formula; symmetry; system; theory; result
Al5As3Se3; Pmm2, no. 25; at p = 1.5 GPa; HSE; "lattice parameter along the a axis 3.916 Å; b lattice parameter 11.73 Å; c-axis length 5.608 Å; density ρ 3.846 g/cc; average nearest-neighbor distance ⟨d_NN⟩ 2.387 Å; shortest As nearest-neighbour distance 2.425 Å"
cubic double perovskite Ba2YNbO6; -; (001) plane strained biaxially by +2.4%; GGA-PBEsol; wavenumber of the lowest-lying optical phonon at the Brillouin zone centre (negative if imaginary) -100.4 1/cm
copper zinc oxide CuZnO2; P3m1, no. 156; uniaxial strain ε = +2% along [1-100]; GGA-PBEsol; "near-Fermi-level density of states (DOS, window half-width ≈ 0.2 eV) 0.689 states/eV per atom; mean magnitude of the group velocity on the Fermi surface 2.132 10⁵ m/s; elastic strain energy 1.178 meV/atom"
ScAlCl6; -; sheet, +1.5% biaxial strain in its plane; LDA; "elastic strain energy 2.368 meV/atom; average in-plane stress (tensile positive) 0.625 N/m"
In2GaAlN4; Amm2; +0.5% uniaxial strain along [100]; HSE; theoretical band gap 1.89 eV
intermetallic Ni3Zn3Ga2; Pmmm, no. 47; -; r²SCAN; compression modulus 147 GPa
mercury zinc sulfide HgZn3S4; P3m1, no. 156; (0001) plane strained biaxially by -1%; r²SCAN; atomic volume 20.8 Å^3/atom
AuAgS4; P2/c; -; HSE; "shortest S nearest-neighbour distance 2.038 Å; maximum first-shell S–neighbour separation r_max 2.038 Å"
GeAs2Te4; R-3m, no. 166; uniaxial strain ε = -2% along [11-20]; rev-vdW-DF2; mean lateral strain ε_lat 0.680 %
C38H40Cl6N6O2S2; P-1; -; RS-DDH; theoretical band gap 1.53 eV
molybdenum rhenium sulfide Mo3ReS8; P-6m2, no. 187; -; LDA; near-Fermi-level density of states (DOS, window half-width ≈ 0.4 eV) 0.318 states/eV per atom
corundum-type V2O3; R-3c, no. 167; +1% biaxial (11-20) strain at constant perpendicular cell length; r²SCAN; magnetic moment per atom 0.80 μB/atom